DFT results

alpha-PbO, Cr(Pb) defect, site fraction 1/16; DFT (LDA); total spin moment ms of the cell: 4 μ_B
monoclinic Cs₃RbCu₂P₂ (space group Pm), Va(Rb)× defect, 32-atom supercell; DFT-PBEsol (remark: doubtful: the moment doesn't fit the electron count, so bands are partly filled on this k-mesh); total spin moment ms of the cell: 0.749 μ_B; maximum atom-resolved spin moment: 0.042 μ_B
cubic GaAl₆BN₈ (space group F4̄3m), Liᵢ× defect, 32-atom supercell; mBEEF (remark: doubtful); total spin moment ms of the cell: 0.111 μ_B; maximum atom-resolved spin moment: 0.032 μ_B
cubic MnFeAl₂ (space group Fm3̄m), Va(Al)× defect, 32-atom supercell; DFT-HSE06 (remark: doubtful); total spin moment ms of the cell: 45.88 μ_B
ilmenite-type MgSiO₃, Br(O) defect, 16.7% Br doping; DFT-r2SCAN; total spin moment ms of the cell: 1 μ_B; maximum atom-resolved spin moment: 0.126 μ_B
rhombohedral Co₃NiO₈ (space group R3̄m), Va(O)× defect (next to 2 Co and 1 Ni), 24-atom supercell; HSE12; total spin moment ms of the cell: 6 μ_B; maximum atom-resolved spin moment: 1.146 μ_B
Fe-langasite Ba₃Fe₃Si₂TaO₁₄, Va(Si)× defect, 46-atom supercell; BEEF-vdW (remark: not the ground state); total spin moment ms of the cell: 28 μ_B; maximum atom-resolved spin moment: 3.926 μ_B
orthorhombic HfTiO₄ (space group Pnc2), Va(Ti)× defect, 24-atom supercell; DFT-r2SCAN; total spin moment ms of the cell: 4 μ_B; maximum atom-resolved spin moment: 0.730 μ_B
monoclinic AgNCO (space group P2₁/m), C(N)× defect, 32-atom supercell; rVV10 (remark: doubtful: it relaxed to a cell whose proportions differ from the given one's by over 8%); total spin moment ms of the cell: 1 μ_B; maximum atom-resolved spin moment: 0.169 μ_B
moganite (SiO2) (space group C2/c), H substituting for O (site 1 of 3), 1 in 24; DFT-PBEsol; total spin moment ms of the cell: 1 μ_B; maximum atom-resolved spin moment: 0.131 μ_B
orthorhombic AsOF (space group Pna2₁), Si(As) defect, site fraction 1/8; BEEF-vdW; total spin moment ms of the cell: 1 μ_B; maximum atom-resolved spin moment: 0.301 μ_B
TaNbC2 (space group P-6m2), Cr substituting for Nb, 1 in 8; DFT-r2SCAN (remark: doubtful); total spin moment ms of the cell: 2.479 μ_B
orthorhombic AgCoF₄ (space group Cmmm), Ir(Co) defect, site fraction 1/4; r2SCAN+rVV10 (remark: not the ground state); total spin moment ms of the cell: 12 μ_B; maximum atom-resolved spin moment: 3.044 μ_B
orthorhombic BaSe₃ (space group Cmcm), P(Se) defect (5-fold site), site fraction 1/24; DFT-PBEsol (remark: doubtful: the moment doesn't fit the electron count, so bands are partly filled on this k-mesh); total spin moment ms of the cell: 0.789 μ_B; maximum atom-resolved spin moment: 0.198 μ_B
H₃OBr, Va(Br)× defect in a sheet, 35-atom supercell; DFT-r2SCAN; total spin moment ms of the cell: 1 μ_B; maximum atom-resolved spin moment: 0.036 μ_B
cubic Ag₃VTe₄ (space group P4̄3m), Cd(Ag) defect, site fraction 1/12; r2SCAN+D3(BJ); total spin moment ms of the cell: 1 μ_B; maximum atom-resolved spin moment: 1.085 μ_B
rhombohedral RuTlF₆ (space group R3̄), Co(Ru) defect, site fraction 1/4; PBEsol+U; total spin moment ms of the cell: 13 μ_B; maximum atom-resolved spin moment: 3.504 μ_B
chalcopyrite ZnGeP₂ (space group I4̄2d), Nb(Zn) defect, site fraction 1/8; DD-RSH-CAM (remark: doubtful); total spin moment ms of the cell: 1 μ_B
trigonal Al₂NP (space group P3m1), Sn(P) defect (site 2 of 2), site fraction 1/8; DFT (LDA) (remark: doubtful); total spin moment ms of the cell: 0.017 μ_B; maximum atom-resolved spin moment: 0.001 μ_B
trigonal Al₄PAsSb₂ (space group P3m1), Va(Sb)× defect (site 2 of 2), 32-atom supercell; DFT (LDA) (remark: doubtful); total spin moment ms of the cell: 0.333 μ_B; maximum atom-resolved spin moment: 0.041 μ_B
Cd6STe5 (space group C222), neutral Cd vacancy (next to 4 Te), 24-atom cell; vdW-DF2 (remark: doubtful); total spin moment ms of the cell: 0.002 μ_B; maximum atom-resolved spin moment: 0.000 μ_B
MnGa12 (space group Im-3), Cu substituting for Mn, 1 in 4; DFT-PBEsol (remark: doubtful: two programs disagree under PBEsol); total spin moment ms of the cell: 2.122 μ_B; maximum atom-resolved spin moment: 2.088 μ_B
FePd₂O₆, Co(Pd) defect in a sheet, site fraction 1/8; HISS; total spin moment ms of the cell: 9 μ_B; maximum atom-resolved spin moment: 3.069 μ_B
tetragonal Zr₃GeO₈ (space group I4̄2m), Fe(Ge) defect, site fraction 1/4; r2SCAN+rVV10; total spin moment ms of the cell: 4 μ_B; maximum atom-resolved spin moment: 3.180 μ_B
trigonal GaAl₃Sb₄ (space group P3m1), Va(Sb)× defect (site 1 of 4), 32-atom supercell; DFT (LDA) (remark: doubtful: the moment doesn't fit the electron count, so bands are partly filled on this k-mesh); total spin moment ms of the cell: 0.663 μ_B; maximum atom-resolved spin moment: 0.104 μ_B
Cu2FeSnS4 (space group I-42m), Cd substituting for Cu, 1 in 8; BEEF-vdW (remark: not the ground state); total spin moment ms of the cell: 15.02 μ_B; maximum atom-resolved spin moment: 3.086 μ_B
trigonal K₂PtC₆N₆ (space group P3̄1m), As(C) defect, site fraction 1/18; optB86b-vdW; total spin moment ms of the cell: 1 μ_B; maximum atom-resolved spin moment: 0.416 μ_B
MgZn7O8 (space group C2), neutral Zn vacancy (site 4 of 4), 32-atom cell; r2SCAN+D3(BJ)-ATM; total spin moment ms of the cell: 2 μ_B; maximum atom-resolved spin moment: 0.314 μ_B
orthorhombic HfSnS₃Se (space group Imm2), P(S) defect (site 1 of 3), site fraction 1/12; DFT (LDA) (remark: doubtful); total spin moment ms of the cell: 0.194 μ_B; maximum atom-resolved spin moment: 0.098 μ_B
defect stannite ZnGa₂Se₄ (space group I4̄2m), Va(Ga)× defect, 35-atom supercell; DFT-PBEsol (remark: doubtful: the moment doesn't fit the electron count, so bands are partly filled on this k-mesh); total spin moment ms of the cell: 0.778 μ_B; maximum atom-resolved spin moment: 0.087 μ_B
orthorhombic KMnF₃ (space group Pnma), Cd(Mn) defect, site fraction 1/8; PBEsol+U (remark: not the ground state); total spin moment ms of the cell: 35 μ_B; maximum atom-resolved spin moment: 4.678 μ_B
trigonal Ge (space group P3̄m1), Ta(Ge) defect, site fraction 1/36; AM05 (remark: doubtful); total spin moment ms of the cell: 0.482 μ_B; maximum atom-resolved spin moment: 0.267 μ_B